Computed values

## O vacancy with 2 added H atoms near the amorphous HfO2/amorphous SiO2 interface, 2.7 Å into the a-HfO2 from interface 1
HISS results
remark: one site in one model; the passivant doesn't stay bonded at the defect; the same calculation in HSE06 missed its lab check
transition level above valence band of amorphous HfO2 (+4/+2): 3.16 eV